DFT results

DFT-PBEsol predicts that Sb on the Se site in NaCl-type MgSe (1 out of 16) has a substitutional energy of 3.4 eV.
DFT-r2SCAN gives Si on the Al site (4-fold site) in rhombohedral Al2CTe (R3m, No. 160) (1 out of 32) a substitutional energy of 1.2 eV.
r2SCAN+rVV10 gives P substituting for Te (site 2 of 4) in SnGeBi4Te8 (P-1) (1 in 16) a substitutional energy of 1.2 eV.
DFT-r2SCAN predicts that Ag on the Sn site in tetragonal SnCd2S2Se (I4mm, No. 107) (1 out of 5) has a substitutional energy of 0.1 eV.
DFT-PBE gives B substituting for Si (site 9 of 11) in GeSi11 (P3m1) (1 in 44) (remark: doubtful) a substitutional energy of 0.7 eV.
PET-OMat-S (machine-learned potential) gives Ga substituting for Sn (site 2 of 3) in Sn3Si7 (R3m) (1 in 12) a substitutional energy of -0.2 eV.
PET-OMAD-S (machine-learned potential) predicts that Ta substituting for W in WMoTe4 (P21/m) (1 in 4) (remark: doubtful: it includes the strain energy of another functional's geometry) has a substitutional energy of -0.9 eV.
DFT-PBEsol gives Fe on the Al site in rhombohedral Al2Li3 (R-3m, No. 166) (+1% equibiaxial strain in (0001) ∥ cubic {111}, replacing 1 in every 14) a substitutional energy of 1.5 eV.
PBE+D3(BJ) gives Al on the Sn site in trigonal SnZrS4 (P3m1, No. 156) (1 out of 4) a substitutional energy of -0.4 eV.
DFT-PBE gives Cd substituting for Sc (6-fold site) in ScGaO3 (Cm) (1 in 6) a substitutional energy of 7.4 eV.
MACE-MPA-0 (machine-learned potential) gives Si on the N site in w-BN (-0.75% biaxial strain in the (0001) plane, 1/18 doping) a substitutional energy of 12.3 eV.
DFT-PBEsol gives Ga on the Si site in monoclinic Ti2SiGe (C2/m, No. 12) (1 out of 7) a substitutional energy of 0.2 eV.
r2SCAN+rVV10 predicts that Cr on the W site (next to 4 S and 2 Se) in monoclinic W2S3Se (C2/m, No. 12) (1 out of 8) (remark: doubtful: it includes the strain energy of another functional's geometry) has a substitutional energy of 0.8 eV.
DFT-PBEsol predicts that Ge on the Sb site (next to 3 Al and 1 In) in rhombohedral AlInSb2 (R3m, No. 160) (1 out of 14) has a substitutional energy of 0.7 eV.
DFT-PBEsol gives Si on the Al site in rhombohedral AlGaO3 (R3c, No. 161) (1 out of 8) a substitutional energy of 3.4 eV.
PET-OMat-S (machine-learned potential) gives Se on the I site in cubic CsRb3Cl3I (Pm-3m, No. 221) (1 out of 4) a substitutional energy of 1.8 eV.
SevenNet-0 (machine-learned potential) gives Sb on the S site in a sheet of Pt3SSe5 (1 out of 4) a substitutional energy of -0.4 eV.
PET-OMat-S (machine-learned potential) predicts that Fe on the Cu site in tetragonal CuAl (P4/mmm, No. 123) (+1.5% biaxial strain in the (001) plane, 1/16 doping) has a substitutional energy of -0.9 eV.
DFT (LDA) gives Cl substituting for Se (site 1 of 3) in Mo2SSe3 (Pmn21) (1 in 12) (remark: doubtful: it includes the strain energy of another functional's geometry) a substitutional energy of 0.4 eV.
DFT-PBE gives Hf substituting for Nb in TaNbP4 (Cm) (1 in 6) (remark: doubtful: it includes the strain energy of another functional's geometry) a substitutional energy of -0.1 eV.
RPBE gives P on the Se site (site 2 of 2) in rhombohedral HfSSe (R3m, No. 160) (1 out of 8) (remark: doubtful: it includes the strain energy of another functional's geometry) a substitutional energy of 2.2 eV.
DFT-r2SCAN predicts that Ge on the Ga site (site 2 of 2) in tetragonal AlGa3As4 (P-42m, No. 111) (-1.2% biaxial strain in the (001) plane, 1/12 doping) has a substitutional energy of 1.8 eV.
DFT-r2SCAN predicts that Bi substituting for Sn in SnPtSe4 (P-3m1) (1 in 4) (remark: doubtful: it includes the strain energy of another functional's geometry) has a substitutional energy of 0.9 eV.
DFT-PBEsol predicts that Pb substituting for In in ScInN2 (R-3m) (under -2% of biaxial strain in the (0001) plane ({111} on the underlying cubic axes), 1 in 7) has a substitutional energy of 2.7 eV.